[r²SCAN] Mn₃Mo₃O₈ (space group R3m): net magnetic moment μ = 0.00 Bohr magnetons per atom
[r²SCAN] MgNiRhGa (space group F-43m): net magnetic moment μ = 0.00 Bohr magnetons per atom